| Formula | Space group | System | Method | Remark | Energy of substitution [eV] |
|---|---|---|---|---|---|
| alumina (Al2O3) | Pm | chlorine atom occupying an oxygen lattice site (site 8 of 9), site fraction 1/18 | PBEsol | - | 5.05 |
| copper germanium sulfide (Cu2GeS3) | Fdd2 | selenium atom occupying a sulfur lattice site (site 1 of 3), site fraction 1/12 | SCAN+rVV10 | doubtful: it includes the strain energy of another functional's geometry | 0.49 |